crystal & system & method & remark & zero-point correction to the adsorption energy before reaction [eV] \\
\hline
bixbyite-structure In$_2$O$_3$(111) surface hydroxylated with 3.4 bridge-bonded OH per nm² & reaction O-H* + InMe2(dmp) → O-InMe(dmp)* + CH4 (first ligand exchange; dmp = 3-dimethylaminopropyl), 1.78 nm² cell & r²SCAN+rVV10 & a bond of the adsorbed molecule has already changed & 0.01 \\